First-principles data

layer of adsorbed CH on Mo/Si-terminated tetragonal MoSi₂(110), cell cross-section 1.25 nm^2; rev-vdW-DF2 (remark: not checked against measurements; the surface itself rearranges); mean formation energy per adsorbate at 8.8 per nm², against CH₄(g) and H₂(g) 1.47 eV
NH₂-covered Ru/Si-terminated RuSi(110) in the CsCl structure, cell cross-section 0.97 nm^2; optB88-vdW//rev-vdW-DF2 (remark: not checked against measurements; the surface itself rearranges); mean formation energy per adsorbate at 16.5 per nm², against NH₃(g) and H₂(g) 0.47 eV
an adlayer of OH on W(110), 1.14 nm² cell; r²SCAN+rVV10//rev-vdW-DF2; mean formation energy per adsorbate at 0.9 per nm², against H₂O(g) and H₂(g) -1.49 eV; mean formation energy per adsorbate at 3.5 per nm², against H₂O(g) and H₂(g) -1.46 eV; mean formation energy per adsorbate at 5.3 per nm², against H₂O(g) and H₂(g) -1.44 eV; mean formation energy per adsorbate at 7.0 per nm², against H₂O(g) and H₂(g) -1.43 eV; mean formation energy per adsorbate at 8.8 per nm², against H₂O(g) and H₂(g) -1.42 eV; mean formation energy per adsorbate at 10.5 per nm², against H₂O(g) and H₂(g) -1.42 eV
adlayer of Cp on Si-terminated IrSi(011) (axes b < a < c), cell cross-section 1.57 nm^2; RPBE//rev-vdW-DF2 (remark: not checked against measurements; at best metastable in rev-vdW-DF2; a forced packing, past saturation); mean formation energy per adsorbate at 5.7 per nm², against CH₄(g) and H₂(g) 8.01 eV